N$_{2}$H$_{4}$* → 2 NH$_{2}$* on acac-precovered Ru(0001) (2.5 acac/nm²) (1.59 nm² cell, acac: acetylacetonate) was studied in RPBE//rev-vdW-DF2 (remark: not checked against measurements), where its reaction energy (each species adsorbed separately) equals -1.22 eV.